Computed values

freestanding HfO₂ membrane with (111) faces and 6 cation layers, derived from the polar oIII polymorph (Pca2_1), polar axis c, with 1 × (OH⁻ added on the positive face and H⁺ added on the negative face), doped with 1 Ti for Hf per 45 Å² cell, dopants in the middle layers / r²SCAN+rVV10 (remark: not checked against measurements) / dissolution energy of rutile TiO₂ with displaced host cations forming monoclinic HfO₂: 0.396 eV per Ti